PdTe4 (Pmna), P substituting for Te (4-fold site), 1 in 32
functional: HSE06+D3(BJ)
D(E) averaged from about 0.4 eV below to about 0.4 eV above E_F: 0.388 states/eV per atom

Pt7Cu (Fm-3m)
functional: LDA
D(E) averaged from about 0.4 eV below to about 0.4 eV above E_F: 1.187 states/eV per atom

Ti5S4 (I4/m, no. 87)
functional: HSE12s
D(E) averaged from about 0.4 eV below to about 0.4 eV above E_F: 0.542 states/eV per atom

HfRhNi2 (P4/mmm), Pd substituting for Rh, 1 in 8
functional: N12
D(E) averaged from about 0.4 eV below to about 0.4 eV above E_F: 0.876 states/eV per atom
total spin moment per cell: 0.013 Bohr magnetons
maximum site-projected spin moment: 0.001 Bohr magnetons

BaRh2GaAs (I4mm, no. 107)
functional: PBEsol
D(E) averaged from about 0.4 eV below to about 0.4 eV above E_F: 0.364 states/eV per atom

Ti4GeC2Bi (P-6m2, no. 187)
functional: LDA (VWN)
D(E) averaged from about 0.4 eV below to about 0.4 eV above E_F: 0.622 states/eV per atom

U3Bi4 (I-43d, no. 220)
functional: LDA
D(E) averaged from about 0.4 eV below to about 0.4 eV above E_F: 2.965 states/eV per atom
spin polarization near the Fermi level: 81.91 %
maximum site-projected spin moment: 1.912 Bohr magnetons
expt.: ordered moment = 2.31 μB (Th3P4 type, for U, U5-6 sites, net moment along [001])

tetragonal Cr2B, Fe substituting for Cr, 1 in 16
functional: rev-vdW-DF2
D(E) averaged from about 0.4 eV below to about 0.4 eV above E_F: 0.847 states/eV per atom

Pt6Zn8Al (R-3)
functional: r2SCAN
D(E) averaged from about 0.4 eV below to about 0.4 eV above E_F: 0.364 states/eV per atom

Y3ZnGa3Ge2 (P31m), neutral O interstitial, 27-atom cell
functional: HSE06
D(E) averaged from about 0.4 eV below to about 0.4 eV above E_F: 0.282 states/eV per atom

D019 Ti3Sn (P63/mmc, no. 194), In substituting for Sn, 1 in 6
functional: vdW-DF
D(E) averaged from about 0.4 eV below to about 0.4 eV above E_F: 1.243 states/eV per atom

FeCo2PtNi4 (P4/mmm, no. 123), Ag substituting for Pt, 1 in 4
functional: r2SCAN
D(E) averaged from about 0.4 eV below to about 0.4 eV above E_F: 0.758 states/eV per atom
spin polarization near the Fermi level: -64.24 %
total spin moment per cell: 40.2 Bohr magnetons
maximum site-projected spin moment: 3.137 Bohr magnetons

Nb6CrGa2 (P31m, no. 157), Ge substituting for Ga, 1 in 6
functional: r2SCAN
D(E) averaged from about 0.4 eV below to about 0.4 eV above E_F: 0.758 states/eV per atom

Zr5ZnSn3 (P63/mcm, no. 193), In substituting for Zn, 1 in 4
functional: HSE03
D(E) averaged from about 0.4 eV below to about 0.4 eV above E_F: 0.611 states/eV per atom

Y3AlN (Pm-3m, no. 221), Pb substituting for Al, 1 in 7
functional: PBEsol
D(E) averaged from about 0.4 eV below to about 0.4 eV above E_F: 0.401 states/eV per atom

TiMo8 (I4/mmm, no. 139), neutral missing Mo atom (next to 6 Mo and 2 Ti), 27-atom cell
functional: GAM
D(E) averaged from about 0.4 eV below to about 0.4 eV above E_F: 0.707 states/eV per atom

WAl5 (P6322, no. 182), Li substituting for W, 1 in 8
functional: mBEEF
D(E) averaged from about 0.4 eV below to about 0.4 eV above E_F: 0.231 states/eV per atom

Hf3VAl2C2 (P3m1, no. 156), neutral missing vanadium atom, 32-atom cell
functional: HSE06
D(E) averaged from about 0.4 eV below to about 0.4 eV above E_F: 0.263 states/eV per atom

Cu6BiPS8 (F-43m, no. 216)
functional: SOGGA11
D(E) averaged from about 0.4 eV below to about 0.4 eV above E_F: 0.473 states/eV per atom
energy relative to the composition-weighted average of Cu3BiS4 and Cu3PS4 in their P-43m forms: 41.16 meV atom⁻¹

Ta4GaTe4S4 (F-43m, no. 216)
functional: r2SCAN
D(E) averaged from about 0.4 eV below to about 0.4 eV above E_F: 0.606 states/eV per atom

Ni5AgIn9 (P31m, no. 157)
functional: HSE06
D(E) averaged from about 0.4 eV below to about 0.4 eV above E_F: 0.241 states/eV per atom

La2Ni2GeAs (P-6m2)
functional: vdW-DF3-opt1
D(E) averaged from about 0.4 eV below to about 0.4 eV above E_F: 0.711 states/eV per atom

W2N3 (P63/mmc, no. 194)
functional: rVV10
D(E) averaged from about 0.4 eV below to about 0.4 eV above E_F: 0.404 states/eV per atom

Pt3Al (P4/mbm, no. 127), Cr substituting for Pt (site 1 of 3), 1 in 24
functional: PBEsol
D(E) averaged from about 0.4 eV below to about 0.4 eV above E_F: 0.529 states/eV per atom
spin polarization near the Fermi level: 10.05 %
total spin moment per cell: 3.032 Bohr magnetons
maximum site-projected spin moment: 2.890 Bohr magnetons

ScNiAl (P31m), neutral Ni vacancy (9-fold site), 27-atom cell
functional: PBEsol
D(E) averaged from about 0.4 eV below to about 0.4 eV above E_F: 0.710 states/eV per atom

BaSrRhGe (R3m, no. 160)
functional: LDA
D(E) averaged from about 0.4 eV below to about 0.4 eV above E_F: 0.934 states/eV per atom

Zr3TaAl2C2 (Cm, no. 8)
functional: HSE06
D(E) averaged from about 0.4 eV below to about 0.4 eV above E_F: 0.276 states/eV per atom

B20 NiSi (P213), Co substituting for Ni, 12.5% Co
functional: LDA
D(E) averaged from about 0.4 eV below to about 0.4 eV above E_F: 0.340 states/eV per atom

V2GaC (P63/mmc)
functional: r2SCAN+SOC
D(E) averaged from about 0.4 eV below to about 0.4 eV above E_F: 0.559 states/eV per atom

CoNi2Sn4 (R-3m, no. 166), Zn substituting for Ni, 1 in 8
functional: SOGGA
D(E) averaged from about 0.4 eV below to about 0.4 eV above E_F: 0.541 states/eV per atom

Ti7NbN8 (R-3m, no. 166), Bi substituting for Ti (site 1 of 4), 14.3% Bi
functional: PBEsol
D(E) averaged from about 0.4 eV below to about 0.4 eV above E_F: 0.360 states/eV per atom

Ag5Al2 (P-1), In substituting for Al, 1 in 8
functional: WC
D(E) averaged from about 0.4 eV below to about 0.4 eV above E_F: 0.276 states/eV per atom